Compound, System, Functional, Remark, Result
CH₃CH₂I* → CH₂CH₂I* + H* on Ru(0001) precovered with 5.9 Cl/nm², 1.02 nm² of surface per periodic cell, optB88-vdW//rev-vdW-DF2, "the same calculation in rev-vdW-DF2 missed its lab check on clean surfaces' barriers; the barrier may be too high, as the path starts above the reactants' lowest state", activation barrier from the adsorbed reactant 1.21 eV; reverse activation barrier from the separately adsorbed products 0.59 eV
reaction Ir(acac)(CO)₂* → Ir(CH₃C(O)CC(CH₃)O)(CO)₂* + H* on Ir(111) precovered with 5.6 NH per nm², "1.61 nm² cell, acac: acetylacetonate", RPBE//rev-vdW-DF2, "the layer has a lower arrangement that the search missed; the barrier may be far too high, as the path may not begin at the reactant's lowest pose; the layer rearranges into a higher form than its reference, and a lower one may exist; the search may have missed a lower arrangement of the layer", activation barrier from the adsorbed reactant 1.87 eV; energy of the transition state relative to the gas-phase reactant 1.78 eV
breakdown of CHCCHCH(O)CC already adsorbed on rhodium (100) into CHCCHCHO* and C2*, -, RPBE//rev-vdW-DF2, the saddle has no imaginary mode on a rigid slab, activation barrier from the adsorbed reactant 0.81 eV